Computed values

## HF-mediated Zr–O bond scission in the ZrO2 model cluster Zr(OH)3-OZr(OH)3 in water, 1 further explicit water, [etchant] = 1 M, path with the metal binding the incoming group first
ωB97M-V/SMD//B3LYP-D4 results
remark: this method missed its lab check; no saddle was found, so a constrained structure stands in for it; includes the metal's uptake of water; the metal may hold too few waters; forms with a further bridge, which can be much lower, were left out
electronic energy of the third transition state relative to the separated reactants (Zr-O breaks): -76.2 kJ/mol

## HF-mediated Ge–O bond scission in the GeO2 model cluster Ge(OH)3-OGe(OH)3 in water, 2 additional explicit water molecules, 1 M etchant, associative mechanism
ωB97M-V/SMD//B3LYP-D4 results
remark: this method missed its lab check; the vibrations don't confirm a saddle
electronic energy of the third transition state relative to the separated reactants (Ge-O breaks): -50.3 kJ/mol

## Ta–O bond cleavage in TaO(OH)2-OTaO(OH)2 (a cluster model of Ta2O5) by HF2⁻ in aqueous solution, no added explicit waters, c(etchant) = 1 mol dm⁻³, path starting with coordination of the new group to the metal
ωB97M-V/SMD//B3LYP-D4 results
remark: this method missed its lab check; no saddle was found, so a constrained structure stands in for it; includes the metal's uptake of water; the metal may hold too few waters; with so few waters the separated reactants lie too high, so the etchant seems too reactive; forms with a further bridge, which can be much lower, were left out
electronic energy of the third transition state relative to the separated reactants (Ta-O breaks): -116.3 kJ/mol